First-principles data

With RPBE, we obtain for the (111) surface of Pd in Fm-3m (4.5 Å film) a mean density of states in a window of roughly ±0.2 eV centred on E_F of 2.307 states/eV per atom.
Calculations on an ultrathin sheet of F3HTl4 with revPBE (remark: doubtful: the cell and its end members may not have kept one structure) yield an E_mix (reference: TlF and TlH sheets of the same type) of 4.645 meV/atom.
Calculations on the (110) surface plane of rutile germanium oxide (6.3 Å thick layer) with revPBE+D3(BJ) (remark: doubtful: it includes the strain energy of another functional's geometry) yield a surface formation energy of 1.10 J/m².
With PET-MAD-S 1.6 (machine-learned potential), we obtain for N5Ta8 in P4/mmm, no. 123 a bulk modulus of 255 GPa.
With HSE06 hybrid DFT, we obtain for Al4As3In2P3 in P3m1, no. 156 (remark: doubtful: it includes the strain energy of another functional's geometry) an energy of mixing ΔE_mix (reference states: InAl2As3 and InAl2P3, both in space group P3m1) of 16.94 meV/atom.
With DFT (PBE), we obtain for Se substituting for Sb in In3As2Sb in I-4m2 (1 in 5) (remark: doubtful: it includes the strain energy of another functional's geometry) a ΔE_sub of -0.75 eV.
With DFT-LDA, we obtain for the (100) surface plane of Fe3Mn2 in C2/m, no. 12 (6.9 Å thick layer) (remark: doubtful) a computed bandgap energy of 0.00 eV.
With HSE06@PBE, we obtain for a (11-20)-cut slab of Cd2ClP (slab thickness of about 9 Å, indexed in the ordered cell, P atoms nearest the surface replaced with Bi) an IP of 5.13 eV.